| formula | theory | net spin moment [μB per atom] |
|---|---|---|
| H-type La2Si2O7 | SCAN | 0.0 |